DFT results

BLYP predicts that a 2D form of TaS2 (biaxial strain ε∥ = +0.8%) (remark: without LO-TO splitting) has a highest Γ-point phonon frequency of 345 cm-1. PET-MAD-S 1.6+D3(BJ) (machine-learned potential) gives cubic ordered CdTe0.25S0.75 (P-43m) (remark: without LO-TO splitting) a highest Γ-point phonon frequency of 272 cm-1. PET-OMat-S (machine-learned potential) predicts that tetragonal NiPtAg2Au4 (P4/mmm) (remark: without LO-TO splitting) has a highest Γ-point phonon frequency of 180 cm-1. DFT-PBE gives monoclinic YIn2GaN4 (Cm) (remark: without LO-TO splitting) a highest Γ-point phonon frequency of 605 cm-1. DFT-PBEsol predicts that AlB2-type HfB2 (P6/mmm) (-1.5% uniaxial strain along [0001]) (remark: without LO-TO splitting) has a highest Γ-point phonon frequency of 809 cm-1. MACE-MPA-0 (machine-learned potential) gives zinc-blende CdSe (F-43m) (+2% (001) biaxial strain, out-of-plane dimension fixed) (remark: without LO-TO splitting) a highest Γ-point phonon frequency of 137 cm-1. In experiments on unstrained CdSe (zincblende, F-43m), the zone-centre TO phonon is 169 cm⁻¹ (300 K). DFT-PBE gives ScInAlN3 (Imm2) (remark: without LO-TO splitting) a highest Γ-point phonon frequency of 586 cm-1. SevenNet-l3i5 (machine-learned potential) predicts that tetragonal Sr2AsF (P4/mmm) (under biaxial strain of -1% in the (001) plane) (remark: without LO-TO splitting) has a highest Γ-point phonon frequency of 229 cm-1. DFT-PBE predicts that trigonal YLuAl2O6 (P-3m1) (remark: without LO-TO splitting) has a highest Γ-point phonon frequency of 820 cm-1. DFT (LDA) predicts that trigonal InScNAs (P3m1) (remark: without LO-TO splitting) has a highest Γ-point phonon frequency of 482 cm-1. DFT-r2SCAN predicts that monoclinic TiSi2O6 (C2) (+2% (100) biaxial strain, out-of-plane dimension fixed) (remark: without LO-TO splitting) has a highest Γ-point phonon frequency of 1123 cm-1. DFT-PBEsol predicts that hexagonal ordered Na0.75Li0.25S (P-6m2) (under uniaxial strain of -3% in the [0001] direction, other dimensions fixed) (remark: without LO-TO splitting) has a highest Γ-point phonon frequency of 472 cm-1.